First-principles data

Pb3Sn2CdS6 (#12) / PBEsol / average distance from the Cd site to its 6 nearest neighbors 2.761 Å
Cd3Ge5Se2Te6 (#8) / PBEsol / average distance from the Cd site to its 6 nearest neighbors 2.968 Å
Cd2LaAuTe4 (P2/m) / r2SCAN / average distance from the Cd site to its 6 nearest neighbors 3.088 Å
CdV2Se4 (#12) / r2SCAN / average distance from the Cd site to its 6 nearest neighbors 2.816 Å
Sn3Cd3Se2Te4 (Cm) / r²SCAN+rVV10 / average distance from the Cd site to its 6 nearest neighbors 2.994 Å
Cd3Sn3Se4Te2 (#12) / r2SCAN / average distance from the Cd site to its 6 nearest neighbors 2.993 Å
Pb4CdTe5 (#12) / HSE06 / average distance from the Cd site to its 6 nearest neighbors 3.094 Å